Calculated properties

r2SCAN run on ZrNi₃Si₂ (space group P6/mmm, #191) finished: V/N = 12.9 Å³/atom